Calculated properties

diamond cubic silicon [Fd-3m], chromium substitutional, charge -1, spin 3/2, about C3v symmetry, nucleus: Si with 4 Si at 2.34 to 2.36 Å, 5.86 Å from the atom with the most spin, mean of 3 alike | r2SCAN on HSE06 geometries | Voronoi spin population of the atom 0.007 electrons
β-silicon nitride, phosphorus dopant on a silicon site, charge 0, spin 1/2, about C1 symmetry, nucleus: Si with 4 N at 1.72 to 1.74 Å, 3.13 Å from the atom with the most spin | HSE06 (remark: this charge is never the stable one) | Voronoi spin population of the atom 0.029 electrons | s-projected spin magnetization within the atom's PAW sphere 0.010 electrons | atomic p spin population ρ_p (PAW sphere) 0.014 electrons | d-orbital spin population in the atom's PAW sphere 0.002 electrons
low quartz (silica), interstitial boron atom, charge +2, spin 1/2, about C1 symmetry, nucleus: Si with 4 O at 1.58 to 1.77 Å, 2.86 Å from the atom with the most spin | DD-PBE0 on HSE06 geometries (remark: this charge is never the stable one) | Voronoi spin population of the atom 0.013 electrons
diamond-cubic germanium [Fd-3m], interstitial fluorine atom paired with the vacancy, at the measured lattice, charge -2, spin 1/2, about C1 symmetry, nucleus: Ge with 4 Ge at 2.45 to 2.49 Å, 7.57 Å from the atom with the most spin | PBEsol on HSE06 geometries (remark: probably depends on the cell's size; sensitive to the k-mesh) | Voronoi spin population of the atom 0.029 electrons
α-alumina, indium dopant on an aluminum site, charge +1, spin 1/2, about C1 symmetry, nucleus: Al with 6 O at 1.85 to 1.97 Å, 3.33 Å from the atom with the most spin | DD-PBE0 on HSE06 geometries | Voronoi spin population of the atom -0.002 electrons
4H-silicon carbide [P6_3mc], carbon interstitial paired with a phosphorus dopant on a silicon site, 4H polytype, charge +1, spin 1, on the hexagonal site of Si, about Cs symmetry, nucleus: Si with 4 C at 1.82 to 1.90 Å, 2.56 Å from the atom with the most spin | PBEsol on HSE06 geometries | Voronoi spin population of the atom 0.042 electrons
HfO2 [Pca21], N on O's site next to a vacancy of O, charge 0, spin 1/2, on the O site with 3 Hf at a mean 2.10 Å and the O site with 4 Hf at a mean 2.18 Å, about C1 symmetry, nucleus: Hf with 6 O at 2.06 to 2.26 Å and 1 N at 2.14 Å, 6.39 Å from the atom with the most spin | PBEsol on HSE06 geometries (remark: the electron may be partly the host's own) | Voronoi spin population of the atom 0.011 electrons
ZB indium phosphide, vacancy on the indium sublattice, charge -2, spin 1/2, about C3v symmetry, nucleus: In with 4 P at 2.56 Å, 6.36 Å from the atom with the most spin, mean of 3 alike | HSE06 | Voronoi spin population of the atom 0.005 electrons | atomic p spin population ρ_p (PAW sphere) 0.005 electrons | d-orbital spin population in the atom's PAW sphere 0.001 electrons